Compound; Space group; System; Functional; Result
Mo2RuRh3Si2; I4mm; -2.4% uniaxial strain along [110]; LDA; DOS near EF (about ±0.2 eV) 0.444 states/eV per atom
CoNiCuAl3; P3m1; +1.6% biaxial strain in the (11-20) plane; HSE06; DOS near EF (about ±0.2 eV) 0.267 states/eV per atom
ZrTiNSe; R3m; -; r2SCAN; "DOS near EF (about ±0.2 eV) 0.540 states/eV per atom; average Fermi velocity 4.090 10⁵ m/s; direction-averaged Drude plasma frequency 4.269 eV; in-plane Drude plasma frequency 4.377 eV; c-axis Drude plasma frequency 4.046 eV; product of resistivity and electron mean free path, averaged over directions 12.59 10⁻¹⁶ Ω m²"
ScGeS; P4/nmm; on the lattice of YGeS; PBEsol; "DOS near EF (about ±0.2 eV) 0.364 states/eV per atom; direction-averaged Drude plasma frequency 5.374 eV; in-plane Drude plasma frequency 6.474 eV; c-axis Drude plasma frequency 1.681 eV; product of resistivity and electron mean free path, averaged over directions 15.24 10⁻¹⁶ Ω m²; in-plane ρλ product 10.90 10⁻¹⁶ Ω m²"
TiNbAl4; F-43m; -; HSE06; DOS near EF (about ±0.2 eV) 0.338 states/eV per atom
Sc2GeTe; P63/mmc; +2.4% uniaxial strain along [11-20]; LDA; DOS near EF (about ±0.2 eV) 0.218 states/eV per atom
SrIrZn2; R3m; -4.5% biaxial strain in the (0001) plane; SG4; "DOS near EF (about ±0.2 eV) 0.406 states/eV per atom; average Fermi velocity 4.139 10⁵ m/s; energy relative to the unstrained structure 65.27 meV per atom; average in-plane stress (tensile positive) -10.50 GPa"
yttrium nickel borocarbide; I4/mmm; +1.2% biaxial strain in the (100) plane; HSE06; DOS near EF (about ±0.2 eV) 0.413 states/eV per atom
Mo2Al; P63/mmc; -; HSE06; DOS near EF (about ±0.2 eV) 0.662 states/eV per atom
Heusler TiPd2Sn; Fm-3m; -; PBEsol; "DOS near EF (about ±0.2 eV) 0.620 states/eV per atom; average Fermi velocity 3.391 10⁵ m/s"
ZrPd3B; Pm-3m; -; PBEsol+SOC; DOS near EF (about ±0.2 eV) 0.947 states/eV per atom
Pt4TeS3; Pm; -; OFR2; DOS near EF (about ±0.2 eV) 0.463 states/eV per atom
TiSn; P63/mmc; -; PBEsol; "DOS near EF (about ±0.2 eV) 0.729 states/eV per atom; average Fermi velocity 2.750 10⁵ m/s"
Ru2CuAl3; Pm; on the lattice of Ag2CuAl3; HSE06; DOS near EF (about ±0.2 eV) 0.557 states/eV per atom
LaYPtPd; F-43m; -; PBEsol; "DOS near EF (about ±0.2 eV) 0.705 states/eV per atom; average Fermi velocity 5.718 10⁵ m/s; G_VRH 23.96 GPa; Young's modulus E in the Hill approximation 66.44 GPa; elastic tensor component C11 138.4 GPa; elastic tensor component C12 77.09 GPa"
Zr4TiCu; P4/mmm; -; r²SCAN+SOC; DOS near EF (about ±0.2 eV) 1.168 states/eV per atom